Compound  Space group  Method  Field gradient Vzz (Zn) [×10²¹ V/m²]  Field gradient's asymmetry (Zn)  Quadrupole coupling size (Zn) [MHz]  Highest NQR line (Zn) [MHz]
Pt15ZnSn4  P4/mmm, no. 123  r²SCAN  -0.06  0.00  0.184  0.055